Computed values

| Formula | Symmetry | System | Theory | Remark | γ_surf [J m⁻²] |
|---|---|---|---|---|---|
| (101̄0)-oriented K₆CdTe₄ surface | P6₃mc | - | DFT (r2SCAN) | - | 0.21 |
| ScSi3 | Cmcm | (111) surface | DFT (r2SCAN) | - | 1.26 |
| (100)-oriented Cu₂CdGeTe₂S₂ surface | C2 | - | r2SCAN+rVV10 | may be polar | 0.91 |
| (101̄1)-oriented PbAs₂O₆ surface | P3̄1m | - | DFT (r2SCAN) | - | 0.57 |
| CsC2N5 | C2/c | (10-3) surface | DFT (r2SCAN) | - | 0.10 |
| (111)-oriented Ta₄NiAl surface | P4/nbm | spin-paired calculation | DFT (r2SCAN) | - | 2.81 |
| Zr4Al3 | P6/mmm | (11-22) surface | DFT (r2SCAN) | - | 2.04 |
| (001)-oriented KCuPdSe₅ surface | P2₁/m | - | DFT (r2SCAN) | - | 0.24 |
| (102)-oriented ordered CdTe₀.₂₅Se₀.₇₅ surface | I4̄2m | - | DFT (r2SCAN) | - | 0.33 |
| (001)-oriented strontium magnesium tungstate surface | P2₁/c | - | DFT (r2SCAN) | - | 1.33 |
| (112̄0)-oriented HoHg₃ surface | P6₃/mmc | - | DFT (r2SCAN) | perhaps lowered by a distortion | 0.73 |
| LaPdAs | P63/mmc | (10-13) surface | DFT (PBEsol) | - | 1.14 |